{"formula": "ScMgIr2", "sg": "Fm-3m", "xc": "GGA-PBEsol", "ρph(300 K) along the highest-conductivity axis, with SOC [μΩ-cm]": 5.41, "ratio of the largest to the smallest principal resistivity with spin-orbit coupling (SOC)": 1, "ρph(77 K) from Ziman's formula (SOC included) [μΩ-cm]": 0.94, "temperature coefficient of the phonon-limited resistivity at 300 K with spin-orbit coupling [% per K]": 0.359, "Drude scattering time τ at 300 K (with SOC) [fs]": 22.7, "unscreened plasma energy ħω_p (PBEsol, spin-orbit interaction included) [eV]": 6.32}
{"formula": "TcReTa₂", "sg": "Fm-3m, no. 225", "xc": "GGA-PBEsol", "ρph(300 K) along the highest-conductivity axis, with SOC [μΩ-cm]": 4.65, "ratio of the largest to the smallest principal resistivity with spin-orbit coupling (SOC)": 1, "ρph(77 K) from Ziman's formula (SOC included) [μΩ-cm]": 0.60, "temperature coefficient of the phonon-limited resistivity at 300 K with spin-orbit coupling [% per K]": 0.372, "Drude scattering time τ at 300 K (with SOC) [fs]": 42.5, "unscreened plasma energy ħω_p (PBEsol, spin-orbit interaction included) [eV]": 4.97}
{"formula": "ThAl2", "sg": "P6/mmm", "xc": "GGA-PBEsol", "ρph(300 K) along the highest-conductivity axis, with SOC [μΩ-cm]": 20.03, "ratio of the largest to the smallest principal resistivity with spin-orbit coupling (SOC)": 1.34, "ρph(77 K) from Ziman's formula (SOC included) [μΩ-cm]": 3.39, "temperature coefficient of the phonon-limited resistivity at 300 K with spin-orbit coupling [% per K]": 0.375, "Drude scattering time τ at 300 K (with SOC) [fs]": 52.8, "unscreened plasma energy ħω_p (PBEsol, spin-orbit interaction included) [eV]": 2.06}
{"formula": "TlCdYCa", "sg": "F-43m, no. 216", "xc": "GGA-PBEsol", "ρph(300 K) along the highest-conductivity axis, with SOC [μΩ-cm]": 22.68, "ratio of the largest to the smallest principal resistivity with spin-orbit coupling (SOC)": 1, "ρph(77 K) from Ziman's formula (SOC included) [μΩ-cm]": 4.65, "temperature coefficient of the phonon-limited resistivity at 300 K with spin-orbit coupling [% per K]": 0.346, "Drude scattering time τ at 300 K (with SOC) [fs]": 17.8, "unscreened plasma energy ħω_p (PBEsol, spin-orbit interaction included) [eV]": 3.48}